{"compound": "CuCNSe", "space_group": "P6_3mc, hexagonal", "method": "DFT (PBEsol)", "remark": "doubtful: two programs disagree under PBEsol", "lowest ω_opt(Γ) (< 0 if imaginary) [cm⁻¹]": 23.90}
{"compound": "Sb3GaPAs3", "space_group": "R3m, rhombohedral", "method": "PET-OMAD-S (machine-learned potential)", "remark": "without LO-TO splitting", "highest phonon wavenumber at q = 0 (without LO–TO splitting) [cm⁻¹]": 380}
{"compound": "Co2RuNb", "space_group": "P4/mmm, tetragonal", "method": "DFT (PBEsol)", "mean atomic volume [Å3/atom]": 12.5}
{"compound": "AgBa2As", "space_group": "R-3m, rhombohedral", "method": "DFT (PBEsol)", "remark": "doubtful", "static dielectric constant ε_0": 18.6}